DFT results

Ir on Si's site in 4H-SiC (P63mc) (4H polytype, hexagonal (h) Si site, charge +1, no free-carrier scattering, 1e20 defects/cm³) was studied in PBEsol (partly with r²SCAN force constants) + T-matrix and Boltzmann transport (remark: the same calculation in r2SCAN missed its lab check on dopants that give free carriers; the defect's scattering is probably a little low; from a small supercell, whose images affect the defect strongly; the force constants are rough), where its average phonon-defect scattering rate at 2 THz equals 7.4 ns⁻¹, its average phonon-defect scattering rate at 3 THz equals 550 ns⁻¹, its average phonon-defect scattering rate at 4 THz equals 200 ns⁻¹, its average phonon-defect scattering rate at 6 THz equals 56 ns⁻¹, its average phonon-defect scattering rate at 8 THz equals 67 ns⁻¹ and its average phonon-defect scattering rate at 12 THz equals 87 ns⁻¹.